## gas-phase reaction PH2(iBu) → PH3 + Me2C=CH2
r2SCAN-D4//PBE0-D3(BJ) results
remark: not checked against measurements
activation enthalpy at 298 K (one step): 260.0 kJ/mol

## gas-phase dissociative electron attachment e⁻ + PH2Me → PHMe⁻ + H
PBE0-D3(BJ)//ωB97X-D3(BJ) results
remark: not checked against measurements
thermochemical threshold energy at 0 K: 2.53 eV

## HfO2 (Pca21), Nb on Hf's site
r2SCAN with HSE06 band edges results
remark: less sure for a partly filled d or f shell; a charge may not be stable; the host's gap may be too narrow; this method missed its lab check
transition level above valence band (-3/-4): 5.39 eV
transition level below conduction band (-3/-4): 0.69 eV

## amorphous In$_{2}$O$_{3}$, O atom (bonded to 3 In at 2.01 to 2.12 Å), defect-free, melt-quenched sample 4
LAK on r2SCAN geometries results
remark: such values missed their lab check; a learned potential made the glass
quadrupole coupling C_Q of ¹⁷O: 3.73 MHz

## 1T-SnS$_{2}$ monolayer, free-standing, with adjacent upper-face and lower-face S vacancies at minimum separation and one Pt atom, relaxed adsorbed position, 46 atoms per periodic cell of the sheet
HSE06+rVV10 on r2SCAN+rVV10 geometries results
highest filled level relative to the vacuum (on the atom's side): -6.44 eV
lowest empty level relative to the vacuum (on the atom's side): -4.77 eV

## initially clean RuAl(110) after adsorption of 12.0 Cl atoms per nm², reaction Cl(g) → Cl(surface), simulation cell with a 1.00 nm² cross-section parallel to the surface
RPBE//r2SCAN+rVV10 results
remark: r2SCAN+rVV10 missed its lab check; a rebuilt layer, which a real surface needn't reach; r2SCAN+rVV10's magnetism here may be an artefact
mean reaction energy (from zero up to this coverage): -2.76 eV

## rock-salt Ga$_{0.75}$Sc$_{0.25}$N doped with 8.33 at.% Al (cation basis), zero stress, one Ga$_{32}$Sc$_{12}$Al$_{4}$N$_{48}$ special quasirandom structure (SQS)
PBEsol results
remark: the same calculation in r2SCAN+rVV10 missed its lab check
energy relative to the wurtzite phase: 409.7 meV per formula unit

## the reaction CoH(PF3)* → Co(PF3)* + H* on Co(0001)
harmonic transition-state theory on rev-vdW-DF2 results
remark: this method missed its lab check on barriers; a bond is so stretched that an adsorbate may be little more than its pieces; a ligand is bound by another atom than usual
log10 of the backward rate constant in s⁻¹ (300 °C, per site at unit coverages): 11.5

## Ru(0001) surface with a 1/4 ML p(2×2) oxygen adlayer in hcp hollow sites, Si atom (in C2H6ClSi; bonded to 2 C and Cl, and to O of the surface) of reacted SiMe2Cl2 (split into C2H6ClSi (on O and Ru) and Cl (on Ru)), 0.99 nm⁻² coverage
r2SCAN ΔSCF on r2SCAN+rVV10 geometries results
remark: not checked against measurements; other products may be lower
core-level Si 2p3/2 binding-energy shift (relative to Si bonded to 2 C and 2 Cl in gaseous SiMe2Cl2, after adding the adsorbate-free surface's work function): -1.51 eV
initial-state part of the Si 2p3/2 shift (relative to Si bonded to 2 C and 2 Cl in gaseous SiMe2Cl2, after adding the adsorbate-free surface's work function): 0.42 eV
final-state (screening) part of the Si 2p3/2 shift (relative to Si bonded to 2 C and 2 Cl in gaseous SiMe2Cl2, after adding the adsorbate-free surface's work function): -1.93 eV

## (0001)-oriented wurtzite-type GaN between Mo-terminated MoN(0001) electrodes at zero bias, 8 cation planes thick, NiAs-type MoN strained to fit the film, single domain
LDA on r2SCAN+rVV10 geometries results
remark: the same calculation in r2SCAN+rVV10 missed its lab check; an interface reacted; carriers spilled into the film in r2SCAN+rVV10, so barriers and fields reflect a pinned band edge, not the interface; includes any change in the interface's bonding
change in the electron barrier on polarization switching (pointing away from the electrode minus toward it): -0.52 eV

## bare TiN(100), reaction [C5HF6O2]* + Ru(tmm)(CO)3 → [C5HF6O2]Ru(tmm)(CO)2* + CO (Ru(tmm)(CO)3 = tricarbonyl(trimethylenemethane)ruthenium) at a full inhibitor layer of hexafluoroacetylacetone (enol) (bound by Hhfac → C5HO2F6* + ½ H2; 2.8 per nm²), less one molecule per cell,, 1.78 nm² cell
r2SCAN+rVV10 results
remark: not checked against measurements; a structure isn't fully relaxed; from a constrained structure, not a true saddle; its electronic state is in doubt
transition-state energy (relative to the separated reactants): 2.30 eV
activation barrier (from the adsorbed state): 3.13 eV

## aqueous cleavage of the Si-C bond of Si(OH)3-C≡CH (a cluster model of a low-k film, as made or after a plasma) by acid hydrolysis with H3O⁺, 3 additional explicit water molecules, 1 M etchant, associative mechanism
ωB97M-V/SMD//B3LYP-D4 results
remark: this method missed its lab check; probably too high, as the hydronium must stay beside the bond
Gibbs energy of the reactant complex relative to the separated reactants (25 °C): 31.5 kJ/mol
Gibbs energy of the first transition state relative to the separated reactants (Si-O forms, 25 °C): 78.3 kJ/mol
Gibbs energy of the intermediate relative to the separated reactants (adduct, 25 °C): 73.6 kJ/mol
Gibbs energy of the second transition state relative to the separated reactants (Si-C breaks and 3 H transfers, 25 °C): 149.5 kJ/mol
Gibbs energy of the product complex relative to the separated reactants (25 °C): -27.4 kJ/mol